Simulation summary

| Formula | Case | Functional | Remark | Result |
|---|---|---|---|---|
| a free-standing (110) film of 6 cation layers cut from tetragonal (P42/nmc) ZrO2 | indexed on a 3.6 × 3.6 × 5.2 Å cell, with 1 × (O replaced by 2 F) on each face per 26 Å² cell | r2SCAN+rVV10 | not checked against measurements; the bare film is only metastable; it may have no barrier to the lower form; only metastable | energy change from the bare film (per O replaced by 2 F, taking up HF and giving off H2O, negative if favorable) -2.739 eV; change in ionisation energy from the bare film (from the bulk band edge, mean of both faces) 0.42 eV |
| free-standing (112) slab of tetragonal (P42/nmc) Hf0.5Zr0.5O2 with 8 cation layers | indexed on a 3.6 × 3.6 × 5.2 Å cell, Hf and Zr in alternate planes, with 1 NH3 taken up on each face per 37 Å² cell | PBEsol on r2SCAN+rVV10 geometries | not checked against measurements; it may have no barrier to the lower form; rough, as the bare film leaves this phase; only metastable | energy change from the bare film (per NH3 taken up, negative if favorable) -1.111 eV |